Computed values

When NbSc2BiO8 (Cmmm, #65) is calculated with r2SCAN with spin–orbit coupling, the magnitude of the valence-band spin splitting is 0.00 meV, the valence-band linear Rashba/Dresselhaus spin-splitting coefficient is 0.00 eV Å, the SOC-induced conduction-band spin splitting is 0.00 meV and the spin-splitting strength α in the conduction band is 0.00 eV Å. We ran DFT (r2SCAN) on Co2Hf3Sc2 (C2/m, #12) and found that its mean Bader atomic volume of scandium is 13.0 Å^3, its mean Bader atomic volume of hafnium is 20.7 Å^3 and its mean Bader atomic volume of cobalt is 23.4 Å^3. When SnAl6Ga12 (R-3m, #166) is calculated with DFT (r2SCAN), the DOS at EF is 0.33 per eV per atom. We ran r2SCAN+rVV10 on NbI2Br2Cl (P-1) and found that its electric field gradient Vzz at Nb is -9.53 ×10²¹ V/m², its asymmetry parameter of the electric field gradient at Nb is 0.46, its Nb NQCC (absolute value) is 73.8 MHz, its position of the highest-frequency peak in the niobium NQR spectrum is 12.1 MHz, its electric field gradient Vzz at Cl is 6.76 ×10²¹ V/m² and its asymmetry parameter of the electric field gradient at Cl is 0.06. When CrVC2 (R-3m, #166) is calculated with DFT (r2SCAN), the E_f is -0.21 eV per atom. We ran DFT (r2SCAN) on ScSeS (P21, #4) and found that its absorption cross section per unit volume of a small sphere in water from 400 to 700 nm is 6.0 μm²/μm³ and its absorption cross section per unit volume of a small sphere in water from 700 to 1350 nm is 7.0 μm²/μm³. When ordered Y2CTe0.5S0.5 (P-6m2, #187) is calculated with DFT (r2SCAN), the bulk modulus B0 is 100 GPa. When ordered Sr0.5Ca0.5Ag2 (Imm2, #44) is calculated with DFT (r2SCAN), the unscreened Drude plasma energy is 4.80 eV, the lowest unscreened intraband plasma energy over electric-field directions is 4.29 eV, the lowest plasmon energy ħω_pl is 8.02 eV, the −ε1/ε2 at 633 nm is 0.76, the solar-weighted absorptance of an optically thick sample is 31 % and the visible transmittance T_vis at a film thickness of 10 nm is 35 %. When C5H5Cl2CuNO (P21/c, #14) is calculated with r2SCAN+rVV10, the Neel temperature is 12 K, the mean-field estimate of the ordering temperature is 154 K, the ΘCW is -146 K, the magnon band width is 39 meV, the spin-wave velocity along the fastest direction is 16 km s⁻¹ and the smallest spin wave velocity is 6.9 km s⁻¹. We ran DFT (r2SCAN) on Pt5Ba (P6/mmm, #191) and found that its ε2 at 3 eV excluding the intraband (Drude) term is 11 and its ε2 at 5 eV excluding the intraband (Drude) term is 6.2. We ran r2SCAN+U on UTl2LiCl6 (P21/c, #14) and found that its theoretical energy gap is 2.05 eV. We ran DFT (r2SCAN) on Mn3Ba2Sb2O2 (I4/mmm, #139) and found that its bulk modulus B0 is 55 GPa.